Calculated properties

| formula | space group | system | functional | result |
|---|---|---|---|---|
| BiInS3(001) | Pnma, #62 | 19.5 Å thick film | HISS | CBM depth below vacuum 4.06 eV |
| WIr2Al | - | film with its surfaces parallel to the (110) planes, slab thickness of about 10 Å | DFT-HSE06 | theoretical energy gap 0.00 eV |
| NbMoIr3Co3 | Amm2, #38 | - | SOGGA | magnetic moment per atom 0.15 μ_B/atom |
| Y3GeTe2(100) | Immm, #71 | 4.2 Å thick film | DFT-r2SCAN | WF 3.20 eV |
| CrB-type strontium monogermanide(001) | - | 10.3 Å thick film | r2SCAN+SOC | specific surface energy 0.63 J m⁻² |
| SiBiTe3 | P-31m | - | rVV10 | bulk modulus B 25 GPa |
| SnPtSSe3 | Cm, #8 | - | rev-vdW-DF2 | DOS within ~0.2 eV of E_F 0.062 states/eV per atom |
| Pd8Zn2Se | P4/mmm, #123 | neutral V_Se defect, calculated in a cell of 44 atoms | BEEF-vdW | DOS within ~0.4 eV of E_F 0.767 states/eV per atom |
| K2AuBr4 | P4/mmm, #123 | neutral V_Au defect, calculated in a cell of 28 atoms | r2SCAN+D3(BJ) | DOS within ~0.4 eV of E_F 0.275 states/eV per atom |
| AcOCl (actinium oxychloride) | P4/nmm, #129 | (100)-oriented surface, 10.5 Å thick film | DFT-PBEsol | specific surface energy 0.75 J m⁻² |
| CdZnS2 | Pmm2 | - | mBJ | theoretical widest DOS gap near the Fermi level E_F 2.888 eV; theoretical occupied-unoccupied gap 2.888 eV |
| ordered Zr0.8Ti0.2C(001) | I4/mmm, #139 | 11.5 Å thick film | DFT-PBEsol | DOS within ~0.2 eV of E_F 0.169 states/eV per atom |